According to PBEsol, Ba₂ThAg₂Se₅(100) surface (C2/m) (12.7 Å thin film) has an E_vac − E_VBM of 4.54 eV.

At the PBEsol level, a neutral V_P center in YbP (Fm3̄m) (supercell size: 32 atoms, chemical potential limit: P-rich) shows an energy of formation of 1.77 eV.

According to PBEsol, CsPbInBr₄Cl₂ (C2) has a ΔH_f of -1.29 eV per atom.

According to SevenNet-l3i5 (machine-learned potential), KInF₃ (R3̄) has a ΔH_f of -2.55 eV per atom.

At the PET-OMAD-S (machine-learned potential) level, BaSiGe (P2₁3) shows a ΔH_f of -0.46 eV per atom.

At the MACE-MPA-0 (machine-learned potential) level, Hg2Zn3Se3Te2 (R3m) shows a C44 of 14.40 GPa, a VRH Poisson's ratio of 0.332, an aggregate compressional wave velocity V_P of 3.234 km/s, a speed of sound (shear waves, polycrystal) of 1.621 km/s and an elastic Debye temperature θ_D of 176.3 K.

According to PBEsol, V2SiO5 (I41/amd) (remark: doubtful: the moment doesn't fit the electron count, so bands are partly filled on this k-mesh) has an electronic DOS in a window of about ±0.4 eV centered on the Fermi energy of 0.609 states/eV per atom, a DOS spin polarization near E_F of 77.61 % and a maximum local spin moment of 1.387 Bohr magnetons.

At the PBEsol level, ScZrSi (P4/nmm) shows a lowest ω_opt(Γ) (< 0 if imaginary) of 146.9 1/cm.

According to PET-OMat-S (machine-learned potential), a neutral Cu-on-Zn antisite (site 1 of 3) in Y2Cu3Zn4Al (P-4m2) (40-atom cell, from the pure elements) has an energy of formation of 0.36 eV.

According to optB88-vdW, Sn substituting for Si in MgLaRhSi2 (I-4m2) (1 in 10) has an electronic DOS in a window of about ±0.4 eV centered on the Fermi energy of 0.504 states/eV per atom.

At the r2SCAN level, Fe substituting for Sn in CdSnPSb (I212121) (1 in 8) shows a unit cell dimension a of 6.128 angstrom, a unit cell dimension b of 6.201 angstrom, a c-axis lattice parameter of 12.35 angstrom, an average distance from the dopant site to its 4 nearest neighbors of 2.469 angstrom and a change in average atomic volume of -2.044 %.

At the HSE06 level, GeSiC (P1) (remark: doubtful) shows an electronic DOS in a window of about ±0.4 eV centered on the Fermi energy of 0.100 states/eV per atom.

According to PBEsol, the (100) surface of YTaO4 (Pmn21) (3.5 Å film) has a computed band gap E_g of 3.66 eV. In experiments on YTaO4 (phase not stated), the optical gap is 5.1 eV (undoped, absorption and luminescence spectra).

According to PBEsol, Ba2ZrMnO6 (Fm-3m) (remark: not the ground state; doubtful) has a hole effective mass (harmonic mean over directions) of 3.417 m_e.

At the HSE06 level, Y₅Ir₂(001) surface (C2/c) (10.6 Å thin film) shows an electronic DOS in a window of about ±0.2 eV centered on the Fermi energy of 0.745 states/eV per atom.

According to mTASK, a neutral Cu-on-Ir antisite in La2Ir2Cu (C2/m) (30-atom cell) has an electronic DOS in a window of about ±0.4 eV centered on the Fermi energy of 0.514 states/eV per atom.